First-principles data

Crystal, Symmetry, Case, Functional, Remark, Result
CaSb2, -, "slab model of the (010) surface, thickness ≈ 9 Å, Cd substituted for the outermost Ca", GGA-PBEsol, doubtful, N(E) within ~0.2 eV of EF 0.460 states/eV per atom
PtCu3, "Pm-3m, no. 221", -, optB88-vdW, -, N(E) within ~0.2 eV of EF 0.406 states/eV per atom
2H-TaS2, P63/mmc, "sheet, 2 layers", r²SCAN, -, N(E) within ~0.2 eV of EF 0.727 states/eV per atom
α-MoSi2(001) surface, -, slab thickness = 15.6 Å, GGA-PBEsol, -, N(E) within ~0.2 eV of EF 0.258 states/eV per atom
tetragonal WSi2, I4/mmm, "(101) surface, 11.9 Å film", GGA-PBE, -, N(E) within ~0.2 eV of EF 0.418 states/eV per atom
Ni2GeSi(010) surface, "Pmc2_1, no. 26", slab thickness = 16.9 Å, GGA-PBEsol, -, N(E) within ~0.2 eV of EF 0.436 states/eV per atom
WAlAs, I4mm, "(110) surface, 4.6 Å film", GGA-PBE, -, N(E) within ~0.2 eV of EF 0.896 states/eV per atom
orthorhombic WP2(010) surface, -, slab thickness = 11.1 Å, LDA, -, N(E) within ~0.2 eV of EF 0.385 states/eV per atom
CdI2-type PtSe2, -, "nanosheet, 5 layers thick", optB88-vdW, doubtful, N(E) within ~0.2 eV of EF 0.204 states/eV per atom
C54 TiSi2(010) surface, -, slab thickness = 6.2 Å, AM05, -, N(E) within ~0.2 eV of EF 0.631 states/eV per atom
CuSe2(100) surface, "Pnnm, no. 58", slab thickness = 5.0 Å, optB88-vdW, -, N(E) within ~0.2 eV of EF 0.593 states/eV per atom
TiSnSSe3, "Cm, no. 8", "nanosheet, 2 layers thick", optB86b-vdW, -, N(E) within ~0.2 eV of EF 0.217 states/eV per atom
hexagonal Ni2P(10-10) surface, -, slab thickness = 10.1 Å, r²SCAN, -, N(E) within ~0.2 eV of EF 0.533 states/eV per atom
AgCuSn(001) surface, "I4/mmm, no. 139", slab thickness = 12.8 Å, GGA-PBEsol, -, N(E) within ~0.2 eV of EF 0.345 states/eV per atom
HfZrNbS6, "Cm, no. 8", "nanosheet, 2 layers thick", GGA-PBE, -, N(E) within ~0.2 eV of EF 0.340 states/eV per atom
Ag(11-20) surface, "R-3m, no. 166", slab thickness = 4.3 Å, LDA (VWN), -, N(E) within ~0.2 eV of EF 0.256 states/eV per atom
VO2, -, "(100) film, about 9 Å thick, with S for the outermost O", r²SCAN, -, N(E) within ~0.2 eV of EF 0.280 states/eV per atom; spin polarisation of the electronic states near the Fermi level 75.88 %; highest spin magnetic moment among all atomic sites 1.137 Bohr magnetons
NbSSe, "P6_3mc, no. 186", -, MS2, -, N(E) within ~0.2 eV of EF 0.849 states/eV per atom
MnCoPdNi, Pmm2, "(110) surface, 8.5 Å film", WC, -, N(E) within ~0.2 eV of EF 0.980 states/eV per atom; spin polarisation of the electronic states near the Fermi level -46.96 %; highest spin magnetic moment among all atomic sites 3.638 Bohr magnetons
Co, -, "slab model of the (0001) surface, thickness ≈ 14 Å, Pd substituted for the outermost Co", revPBE, -, N(E) within ~0.2 eV of EF 1.023 states/eV per atom; spin polarisation of the electronic states near the Fermi level -65.24 %; highest spin magnetic moment among all atomic sites 1.849 Bohr magnetons
Ti2NbAl3(10-10) surface, "P-3m1, no. 164", slab thickness = 7.8 Å, GGA-PBE, -, N(E) within ~0.2 eV of EF 0.878 states/eV per atom
PdCo2, P-3m1, "(10-10) surface, 9.1 Å film", GGA-PBE, -, N(E) within ~0.2 eV of EF 1.051 states/eV per atom; spin polarisation of the electronic states near the Fermi level -68.61 %; highest spin magnetic moment among all atomic sites 1.970 Bohr magnetons
NiGe, -, "slab model of the (001) surface, thickness ≈ 9 Å, Si substituted for the outermost Ge", GGA-PBE, doubtful, N(E) within ~0.2 eV of EF 0.559 states/eV per atom
face-centered cubic Ru(111) surface, -, slab thickness = 8.8 Å, LDA, -, N(E) within ~0.2 eV of EF 1.708 states/eV per atom
SiC, P63/mmc, -, LDA, -, N(E) within ~0.2 eV of EF 0.107 states/eV per atom
AgCuAl3, "P3m1, no. 156", -, GGA-PBE, -, N(E) within ~0.2 eV of EF 0.336 states/eV per atom
TiNbRu2, P4/mmm, "(110) surface, 8.6 Å film", LDA, -, N(E) within ~0.2 eV of EF 0.765 states/eV per atom
IrPtGeSi(010) surface, "P2_1/m, no. 11", slab thickness = 5.4 Å, revPBE, -, N(E) within ~0.2 eV of EF 0.475 states/eV per atom
NiAl4, "I4/m, no. 87", -, GGA-PBEsol, -, N(E) within ~0.2 eV of EF 0.400 states/eV per atom
TiNbN2, "I4_1/amd, no. 141", -, LDA, -, N(E) within ~0.2 eV of EF 0.449 states/eV per atom
CoNiSi2, -, "slab model of the (010) surface, ca. 12 Å thick, in the ordered crystal's own setting, outermost Co sites occupied by Pt", PW91, -, N(E) within ~0.2 eV of EF 0.436 states/eV per atom
InBi, P4/nmm, "(100) surface, 14.7 Å film", GGA-PBEsol, doubtful, N(E) within ~0.2 eV of EF 0.506 states/eV per atom